Q: What does harmonic transition-state theory on RPBE//rev-vdW-DF2 give for the reaction CH3CH* → CH3C* + H* on Rh(100)?
A: The log10 k_fwd (s⁻¹) at 200 °C is 12.7, the log10 k_fwd (s⁻¹) at 300 °C is 12.8, the log10 k_fwd (s⁻¹) at 400 °C is 12.8 and the common logarithm of the rate constant of the back reaction in s⁻¹ per site, at 300 °C and unit coverages is 5.2.

Task: estimate the harmonic transition-state theory on r2SCAN+rVV10//rev-vdW-DF2 result for CH3CNCH3* dissociating to CH3NCCH2* + H* on Al/Cu-terminated η2-CuAl(001) (b < c < a) (remark: the same calculation in rev-vdW-DF2 missed its lab check on barriers).
Answer: log10 k_fwd (s⁻¹) at 200 °C 0.4, log10 k_fwd (s⁻¹) at 300 °C 2.4, log10 k_fwd (s⁻¹) at 400 °C 3.9 and common logarithm of the rate constant of the back reaction in s⁻¹ per site, at 300 °C and unit coverages 4.1